First-principles data

[r2SCAN shifted to the HSE06 gap] Mg2PdH4 (space group C2/c): theoretical absorption edge offset above E_g = 0.42 eV, direct absorption onset at α = 10 μm⁻¹ = 3.09 eV, α_dir(589 nm) = 0.00 per μm, limiting efficiency of a 0.5-micrometre-thick solar cell based on the direct absorption spectrum = 5.1 %
[r2SCAN+rVV10] NiNF (space group P-3m1): Ni 3d electron count per atom (filled states) = 8.3, nickel 3d band centre (filled states only, valence band top at zero) = -1.56 eV, N 2p electron count per atom (filled states) = 3.6, nitrogen 2p band centre (filled states only, valence band top at zero) = -5.58 eV, F 2p electron count per atom (filled states) = 5.7, fluorine 2p band centre (filled states only, valence band top at zero) = -4.56 eV
[r2SCAN meta-GGA] La2AgAu3 (space group Imm2): orbital-resolved DOS at E_F for La 5d (eV⁻¹ per La atom) = 0.77, orbital-resolved DOS at E_F for La 4f (eV⁻¹ per La atom) = 0.11, orbital-resolved DOS at E_F for Ag 4d (eV⁻¹ per Ag atom) = 0.033, orbital-resolved DOS at E_F for Au 5d (eV⁻¹ per Au atom) = 0.049
[r2SCAN meta-GGA] Zr3PdAl3Si2 (space group P-62m): magnetisation μ_0M = 0.038 T, spin polarization ratio at the Fermi level = -11 %